Simulation summary

We ran DFT-r2SCAN on Sc4P3S (Cmmm) and found that its ħω_p is 4.11 eV, its v_F,rms is 7.42 ×10⁵ m/s, its λ × ρ_0 is 21.8 ×10⁻¹⁶ Ω m², its lowest plasma frequency ω_p is 4.07 eV, its maximum plasma energy ħω_p is 4.15 eV and its product of bulk resistivity and mean free path (ρ_0λ) along the optimal axis is 21.4 ×10⁻¹⁶ Ω m².

When La2Pd3Sn2 (C2/m) is calculated with DFT-r2SCAN, the ħω_p is 3.57 eV, the v_F,rms is 5.38 ×10⁵ m/s, the λ × ρ_0 is 21.5 ×10⁻¹⁶ Ω m², the lowest plasma frequency ω_p is 2.31 eV, the maximum plasma energy ħω_p is 5.05 eV and the product of bulk resistivity and mean free path (ρ_0λ) along the optimal axis is 11.3 ×10⁻¹⁶ Ω m².

We ran r²SCAN shifted to the HSE06 gap with spin–orbit coupling on WTe2 (P-6m2) and found that its computed offset of the absorption onset above the band gap is 0.07 eV, its photon energy hν at the 10 per micron onset of direct absorption is 1.76 eV, its linear absorption coefficient (direct transitions, 589 nm) is 22 per μm and its limiting efficiency of a 0.5-micrometre-thick solar cell based on the direct absorption spectrum is 30.7 %.

We ran r²SCAN+rVV10 on C17H11Cl2CuHgN5 (P-1) and found that its V/N is 12 Å^3/atom.

We ran r²SCAN+U on RbCr4O8 (I4/m) and found that its α_s (opaque sample) is 76 %, its T_lum (film thickness 10 nm) is 87 %, its spectral width of the indefinite-permittivity range is 0.00 eV and its average interband dielectric loss factor ε″ over the 800–2500 nm band is 9.4.

We ran r²SCAN+rVV10 on C12H25Cl3CuN4 (R3) and found that its bulk modulus K is 21 GPa.

We ran r²SCAN+rVV10 on In12Sn2Bi7 (P-6) and found that its V/N is 29 Å^3/atom.

We ran r²SCAN with spin–orbit coupling on BaUHfS6 (P-31c) and found that its SOC-induced valence-band spin splitting is 0.00 meV, its valence-band spin-splitting constant is 0.00 eV Å, its spin splitting of the conduction band is 0.00 meV and its conduction-band spin-splitting coefficient α is 0.00 eV Å.

We ran DFT-r2SCAN on Sc5ZnIn4 (P4/mmm) and found that its PDOS(E_F) of scandium 3d orbitals per eV per atom of Sc is 0.77, its PDOS(E_F) of zinc 3d orbitals per eV per atom of Zn is 0.011, its PDOS(E_F) of indium 5s orbitals per eV per atom of In is 0.021 and its PDOS(E_F) of indium 5p orbitals per eV per atom of In is 0.15.

When Sr3Ce2ThBi6 (C2/m) is calculated with r²SCAN+rVV10, the V/N is 36 Å^3/atom.

We ran DFT-r2SCAN on Y2ScPt3Si4 (P-4m2) and found that its C11 is 199 GPa, its C12 is 96.2 GPa, its C13 is 118 GPa, its C33 is 206 GPa, its C44 is 60.5 GPa and its C66 is 51.9 GPa.

When WMnCoIr (Pmmm) is calculated with DFT-r2SCAN, the magnetic moment is 0.2 μ_B/atom.

We ran DFT-r2SCAN on Ta5CuS (F-43m) and found that its DOS(E_F) is 0.37 per eV per atom.

When Hf2PdGe2 (C2/m) is calculated with DFT-r2SCAN, the computed band gap in the presence of spin-orbit coupling is 0.00 eV.

When Ag3AuS2 (R32) is calculated with DFT-r2SCAN, the basal-plane hole effective mass is 1.2 m₀ and the m*_h,∥c is 0.61 m₀.

When NiCoAs2S2 (P2_1) is calculated with DFT-r2SCAN, the V/N is 15 Å^3/atom.

We ran r²SCAN+rVV10 on C8H8CdN6S2 (P2_1/c) and found that its slope of E_g versus pressure is -110 meV/GPa, its computed bandgap volume deformation potential α_V is 1.74 eV, its computed V(∂E_g^dir/∂V) is 1.66 eV and its modulus of hydrostatic compression is 15.7 GPa.

When CsTi3F9 (C2/m) is calculated with r²SCAN+U, the average QTAIM atomic volume of Cs is 35.8 Å^3, the average QTAIM atomic volume of Ti is 8.8 Å^3 and the average QTAIM atomic volume of F is 15.5 Å^3.

We ran r²SCAN with spin–orbit coupling on SrYCuSe3 (P2_1/m) and found that its SOC-induced valence-band spin splitting is 0.00 meV, its valence-band spin-splitting constant is 0.00 eV Å, its spin splitting of the conduction band is 0.00 meV and its conduction-band spin-splitting coefficient α is 0.00 eV Å.

When YSc3C2Te2 (P3m1) is calculated with DFT-r2SCAN, the ħω_p is 2.31 eV, the v_F,rms is 4.81 ×10⁵ m/s, the λ × ρ_0 is 48.0 ×10⁻¹⁶ Ω m², the lowest plasma frequency ω_p is 1.13 eV, the maximum plasma energy ħω_p is 2.71 eV and the product of bulk resistivity and mean free path (ρ_0λ) along the optimal axis is 35.6 ×10⁻¹⁶ Ω m².

We ran DFT-r2SCAN on CaIrZn3 (Cmcm) and found that its total DOS at the Fermi energy calculated with SOC is 0.56 per eV per atom and its cohesive energy with SOC is 2.88 eV/atom.

We ran DFT-r2SCAN on Y6Ag2Al (Immm) and found that its V/N is 28 Å^3/atom.

When LiGaH3 (P2_1/c) is calculated with r²SCAN shifted to the HSE06 gap, the static index of refraction (electronic only) is 1.92, the optical dielectric constant is 3.68, the n(589 nm) is 1.99, the birefringence in the long-wavelength limit is 0.110, the birefringence Δn at 589 nm is 0.129 and the Abbe no. is 19.

When NdCuOTe (P4/nmm) is calculated with DFT-r2SCAN, the average QTAIM atomic volume of Nd is 18.1 Å^3, the average QTAIM atomic volume of Cu is 14.6 Å^3, the average QTAIM atomic volume of O is 13.5 Å^3 and the average QTAIM atomic volume of Te is 33.2 Å^3.

We ran DFT-r2SCAN on Sc2HfRh4Zn (R-3m) and found that its L* is 71, its color coordinate a* is 7, its colour coordinate b* is 7 and its CIE 1976 a,b chroma is 10.

When C4H8Br2O2Zn (P2_1/c) is calculated with r²SCAN+rVV10, the C11 is 20.8 GPa, the C12 is 6.8 GPa, the C13 is 11.3 GPa, the C22 is 20.2 GPa, the C23 is 14.3 GPa and the C33 is 20.6 GPa.

When Sc5MgSb6 (C2/m) is calculated with r²SCAN+rVV10, the total DOS at the Fermi energy calculated with SOC is 0.21 per eV per atom.

When Ni3OF5 (P2_1) is calculated with DFT-HSE06, the computed direct gap E_g^dir is 2.92 eV.

We ran r²SCAN+rVV10 on C13H13N (P2_1) and found that its nitrogen electric field gradient (V_zz) is -9.13 ×10²¹ V/m², its asymmetry parameter η of the N EFG tensor is 0.19, its unsigned quadrupole coupling constant (QCC) of N is 4.51 MHz and its highest nuclear quadrupole resonance frequency of nitrogen is 3.60 MHz.

We ran DFT-r2SCAN on Mg3In4Sn (C2/m) and found that its unscreened Drude plasma frequency ħω_p is 7.86 eV, its lowest bare plasma energy over all polarisations is 6.73 eV, its lowest bulk plasmon energy is 11.71 eV, its plasmonic quality factor −ε_1/ε_2 at 633 nm is 1.7, its α_s (opaque sample) is 14 % and its T_lum (film thickness 10 nm) is 14 %.

We ran r²SCAN+rVV10 on BiCrSe2 (P2_1/m) and found that its minimum chromium–selenium bond distance d_min is 2.51 Å and its minimum bismuth–selenium bond distance d_min is 2.90 Å.

When KBr2Cl6 (C2/c) is calculated with r²SCAN+rVV10, the site-projected magnetic moment of Br is 0.12 μ_B.